* Co4B6O13 [I-43m]: r²SCAN+U phonon contribution to the Helmholtz free energy (T = 50 K) 110 meV per atom, phonon contribution to the Helmholtz free energy (T = 100 K) 109 meV per atom, phonon contribution to the Helmholtz free energy (T = 200 K) 105 meV per atom, phonon contribution to the Helmholtz free energy (T = 298 K) 96 meV per atom, phonon contribution to the Helmholtz free energy (T = 600 K) 40 meV per atom, phonon contribution to the Helmholtz free energy (T = 1000 K) -82 meV per atom
* CaY2Si2S8 [Cc]: r²SCAN phonon contribution to the Helmholtz free energy (T = 50 K) 45 meV per atom, phonon contribution to the Helmholtz free energy (T = 100 K) 42 meV per atom, phonon contribution to the Helmholtz free energy (T = 200 K) 26 meV per atom, phonon contribution to the Helmholtz free energy (T = 298 K) 2 meV per atom, phonon contribution to the Helmholtz free energy (T = 600 K) -114 meV per atom, phonon contribution to the Helmholtz free energy (T = 1000 K) -325 meV per atom